Within r2SCAN+rVV10, amorphous Ge16As5S63Se16 (remark: a learned potential made the glass) is found to have a material density of 2.841 g/cm3, a Young's modulus (Y) of 12.0 GPa, a mean coordination number of 2.37, an average bond length of 2.223 Å and a formation energy per atom (E$_{form}$) of -0.109 eV per atom. amorphous germanium-tellurium-selenium (5 at.% Ge, 45 at.% Te and 50 at.% Se) was studied in r2SCAN+rVV10 (remark: a learned potential made the glass), where its material density equals 5.017 g/cm3, its Young's modulus (Y) equals 16.1 GPa, its mean coordination number equals 2.15, its average bond length equals 2.572 Å and its formation energy per atom (E$_{form}$) equals 0.0583 eV per atom. Within DFT-r2SCAN, amorphous Fe70B21Co9 (remark: a learned potential made the glass) is found to have a material density of 7.441 g/cm3, a mean coordination number of 12.2, an average bond length of 2.460 Å and a formation energy per atom (E$_{form}$) of 0.0121 eV per atom. Within r2SCAN+rVV10, a-Ti$_{25.8}$Bi$_{9.1}$O$_{65.2}$ (remark: a learned potential made the glass) is found to have a material density of 5.444 g/cm3, a Young's modulus (Y) of 92.2 GPa, an average cation coordination number of 5.70, an average bond length of 2.051 Å and a formation energy per atom (E$_{form}$) of -2.88 eV per atom. Within r2SCAN+rVV10, a-Si$_{16.7}$Ti$_{8.3}$Zr$_{8.3}$O$_{66.7}$ (remark: a learned potential made the glass) is found to have a material density of 3.312 g/cm3, a Young's modulus (Y) of 82.2 GPa, an average cation coordination number of 4.70, an average bond length of 1.836 Å and a formation energy per atom (E$_{form}$) of -3.18 eV per atom. Within r2SCAN+rVV10, amorphous germanium-arsenic-tellurium-sulfur (5 at.% Ge, 12 at.% As, 45 at.% Te and 38 at.% S) (remark: a learned potential made the glass) is found to have a material density of 4.400 g/cm3, a Young's modulus (Y) of 17.5 GPa, a mean coordination number of 2.31, an average bond length of 2.493 Å and a formation energy per atom (E$_{form}$) of 0.0164 eV per atom. Within DFT-r2SCAN, Ca$_{7}$Zr$_{2}$Cu metallic glass (remark: a learned potential made the glass) is found to have a material density of 2.446 g/cm3, a mean coordination number of 12.1, an average bond length of 3.666 Å and a formation energy per atom (E$_{form}$) of 0.129 eV per atom. Within r2SCAN+rVV10, amorphous germanium-antimony-tellurium (16 at.% Ge, 20 at.% Sb and 64 at.% Te) (remark: a learned potential made the glass) is found to have a material density of 5.694 g/cm3, a Young's modulus (Y) of 22.1 GPa, a mean coordination number of 2.68, an average bond length of 2.809 Å and a formation energy per atom (E$_{form}$) of 0.0284 eV per atom. Within r2SCAN+rVV10, a-Zr$_{17.8}$Bi$_{13.5}$Ti$_{4.3}$O$_{64.4}$ (remark: a learned potential made the glass) is found to have a material density of 6.570 g/cm3, a Young's modulus (Y) of 86.7 GPa, an average cation coordination number of 5.86, an average bond length of 2.173 Å and a formation energy per atom (E$_{form}$) of -2.81 eV per atom. Within r2SCAN+rVV10, amorphous germanium-arsenic-antimony-selenium (15 at.% Ge, 5 at.% As, 30 at.% Sb and 50 at.% Se) (remark: a learned potential made the glass) is found to have a material density of 5.044 g/cm3, a Young's modulus (Y) of 21.8 GPa, a mean coordination number of 2.70, an average bond length of 2.580 Å and a formation energy per atom (E$_{form}$) of -0.133 eV per atom. W$_{2}$NiP metallic glass was studied in DFT-r2SCAN (remark: a learned potential made the glass), where its material density equals 13.73 g/cm3, its mean coordination number equals 11.5, its average bond length equals 2.666 Å and its formation energy per atom (E$_{form}$) equals -0.0358 eV per atom. Within r2SCAN+rVV10, a-Zn$_{28.1}$W$_{8.1}$In$_{4.5}$O$_{59.3}$ (remark: a learned potential made the glass) is found to have a material density of 6.082 g/cm3, a Young's modulus (Y) of 70.0 GPa, an average cation coordination number of 4.55, an average bond length of 1.978 Å and a formation energy per atom (E$_{form}$) of -1.80 eV per atom. Within r2SCAN+rVV10, amorphous arsenic-antimony-phosphorus-tellurium (10 at.% As, 40 at.% Sb, 15 at.% P and 35 at.% Te) (remark: a learned potential made the glass) is found to have a material density of 5.538 g/cm3, a Young's modulus (Y) of 25.5 GPa, a mean coordination number of 2.81, an average bond length of 2.746 Å and a formation energy per atom (E$_{form}$) of 0.0713 eV per atom. Within r2SCAN+rVV10, a-Zr$_{17.3}$Ti$_{10}$Bi$_{7.3}$O$_{65.5}$ (remark: a learned potential made the glass) is found to have a material density of 5.943 g/cm3, a Young's modulus (Y) of 116 GPa, an average cation coordination number of 6.10, an average bond length of 2.127 Å and a formation energy per atom (E$_{form}$) of -3.13 eV per atom. Ta2O5-Bi2O3-Nb2O5 glass (26 mol% Bi2O3 and 24 mol% Nb2O5, balance Ta2O5) was studied in r2SCAN+rVV10 (remark: a learned potential made the glass), where its material density equals 7.000 g/cm3, its Young's modulus (Y) equals 71.6 GPa, its average cation coordination number equals 5.69, its average bond length equals 2.066 Å and its formation energy per atom (E$_{form}$) equals -2.66 eV per atom. a-Si$_{17.5}$B$_{14}$P$_{3.5}$O$_{64.9}$ was studied in r2SCAN+rVV10 (remark: a learned potential made the glass), where its material density equals 2.115 g/cm3, its Young's modulus (Y) equals 50.6 GPa, its average cation coordination number equals 3.63, its average bond length equals 1.527 Å and its formation energy per atom (E$_{form}$) equals -2.71 eV per atom. Within r2SCAN+rVV10, amorphous gallium-germanium-selenium (24 at.% Ga, 14 at.% Ge and 62 at.% Se) (remark: a learned potential made the glass) is found to have a material density of 4.585 g/cm3, a Young's modulus (Y) of 29.0 GPa, a mean coordination number of 2.98, an average bond length of 2.422 Å and a formation energy per atom (E$_{form}$) of -0.431 eV per atom. Within r2SCAN+rVV10, SiO2-B2O3-Na2O glass (29.3 mol% B2O3 and 4 mol% Na2O, balance SiO2) (remark: a learned potential made the glass) is found to have a material density of 2.173 g/cm3, a Young's modulus (Y) of 49.3 GPa, an average cation coordination number of 3.70, an average bond length of 1.606 Å and a formation energy per atom (E$_{form}$) of -2.77 eV per atom. Within a learned potential, amorphous germanium-arsenic-selenium-sulfur (22 at.% Ge, 19 at.% As, 29.5 at.% Se and 29.5 at.% S) is found to have a mass density ρ$_{m}$ of 3.512 g/cm3, a number of atoms per unit volume of 33.58 atoms/nm³ and a mean coordination number of 2.641. Within r2SCAN+rVV10, ZrO2-Nb2O5-Bi2O3 glass (26.7 mol% Nb2O5 and 6.7 mol% Bi2O3, balance ZrO2) (remark: a learned potential made the glass) is found to have a material density of 5.451 g/cm3, a Young's modulus (Y) of 98.5 GPa, an average cation coordination number of 6.12, an average bond length of 2.090 Å and a formation energy per atom (E$_{form}$) of -3.13 eV per atom. amorphous antimony-tellurium-selenium (5 at.% Sb, 45 at.% Te and 50 at.% Se) was studied in r2SCAN+rVV10 (remark: a learned potential made the glass), where its material density equals 5.202 g/cm3, its Young's modulus (Y) equals 17.1 GPa, its mean coordination number equals 2.25 and its formation energy per atom (E$_{form}$) equals 0.0753 eV per atom. amorphous germanium-tellurium-sulfur (16 at.% Ge, 64 at.% Te and 20 at.% S) was studied in r2SCAN+rVV10 (remark: a learned potential made the glass), where its material density equals 5.010 g/cm3, its Young's modulus (Y) equals 21.1 GPa, its mean coordination number equals 2.42, its average bond length equals 2.593 Å and its formation energy per atom (E$_{form}$) equals -0.0128 eV per atom. amorphous Ge24Se76 was studied in r2SCAN+rVV10 (remark: a learned potential made the glass), where its material density equals 4.117 g/cm3, its Young's modulus (Y) equals 13.7 GPa, its mean coordination number equals 2.48, its average bond length equals 2.376 Å and its formation energy per atom (E$_{form}$) equals -0.136 eV per atom. Within r2SCAN+rVV10, a-Ta$_{19.3}$Al$_{7.7}$W$_{2.1}$Zr$_{1.5}$O$_{69.3}$ (remark: a learned potential made the glass) is found to have a material density of 6.680 g/cm3, a Young's modulus (Y) of 90.8 GPa, an average cation coordination number of 5.44, an average bond length of 1.936 Å and a formation energy per atom (E$_{form}$) of -3.01 eV per atom. Within r2SCAN+rVV10, a-Si$_{23.8}$Y$_{8.4}$B$_{6.1}$O$_{46.3}$N$_{15.4}$ (remark: a learned potential made the glass) is found to have a material density of 3.194 g/cm3, a Young's modulus (Y) of 98.2 GPa, an average cation coordination number of 4.37, an average bond length of 1.859 Å and a formation energy per atom (E$_{form}$) of -2.57 eV per atom. Within DFT-r2SCAN, iron-nickel-boron-phosphorus metallic glass (85 at.% Fe, 5 at.% Ni, 5 at.% B and 5 at.% P) (remark: a learned potential made the glass) is found to have a material density of 7.473 g/cm3, a mean coordination number of 12.4, an average bond length of 2.554 Å and a formation energy per atom (E$_{form}$) of 0.0470 eV per atom. amorphous germanium-arsenic-tellurium (29 at.% Ge, 22 at.% As and 49 at.% Te) was studied in r2SCAN+rVV10 (remark: a learned potential made the glass), where its material density equals 5.332 g/cm3, its Young's modulus (Y) equals 24.2 GPa, its mean coordination number equals 2.84, its average bond length equals 2.616 Å and its formation energy per atom (E$_{form}$) equals 0.0684 eV per atom. a-B$_{15.4}$Ca$_{13.8}$Si$_{11.3}$O$_{59.5}$ was studied in r2SCAN+rVV10 (remark: a learned potential made the glass), where its material density equals 2.635 g/cm3, its Young's modulus (Y) equals 64.3 GPa, its average cation coordination number equals 4.46, its average bond length equals 1.937 Å and its formation energy per atom (E$_{form}$) equals -2.98 eV per atom. a-Si$_{30.2}$La$_{7.5}$O$_{43.6}$N$_{18.7}$ was studied in a learned potential, where its mass density ρ$_{m}$ equals 3.459 g/cm3, its number of atoms per unit volume equals 72.98 atoms/nm³ and its average cation coordination number equals 4.586. amorphous silicon-arsenic-selenium (48 at.% Si, 22 at.% As and 30 at.% Se) was studied in r2SCAN+rVV10 (remark: a learned potential made the glass), where its material density equals 3.524 g/cm3, its Young's modulus (Y) equals 44.1 GPa, its mean coordination number equals 3.17, its average bond length equals 2.357 Å and its formation energy per atom (E$_{form}$) equals -0.107 eV per atom. Within DFT-r2SCAN, amorphous Co44P21Fe20Ni15 (remark: a learned potential made the glass) is found to have a material density of 7.784 g/cm3, a mean coordination number of 11.9, an average bond length of 2.495 Å and a formation energy per atom (E$_{form}$) of -0.151 eV per atom. amorphous Ni79Au11P10 was studied in DFT-r2SCAN (remark: a learned potential made the glass), where its material density equals 10.17 g/cm3, its mean coordination number equals 11.9, its average bond length equals 2.514 Å and its formation energy per atom (E$_{form}$) equals -0.0311 eV per atom.